surface reaction CH$_2$CH_ads → CH$_2$_ads + CH_ads at the Al/Ir-terminated (110) surface of IrAl / RPBE//rev-vdW-DF2 / activation barrier relative to the adsorbed reactant: 1.51 eV